[PET-OMAD-S (machine-learned potential)] TaTi2W3 (Amm2): volume = 16.0 A^3/atom